Calculated properties

added carbon atom in amorphous W4N, mean over cells
functional: r²SCAN on a learned potential's geometries
remark: a learned potential made the glass; too high, as those sites weren't relaxed in DFT
median of E_site − E_min over the other sites: 2.46 eV

added nitrogen atom in amorphous Ru70Ta30, mean over cells
functional: r²SCAN on a learned potential's geometries
remark: a learned potential made the glass; too high, as those sites weren't relaxed in DFT
median of E_site − E_min over the other sites: 1.46 eV

added argon atom in amorphous TaN, mean over cells
functional: r²SCAN on a learned potential's geometries
remark: a learned potential made the glass; too high, as those sites weren't relaxed in DFT
median of E_site − E_min over the other sites: 5.23 eV

added nitrogen atom in amorphous Ti35Al15N50, mean over cells
functional: r²SCAN on a learned potential's geometries
remark: a learned potential made the glass; too high, as those sites weren't relaxed in DFT
median of E_site − E_min over the other sites: 3.65 eV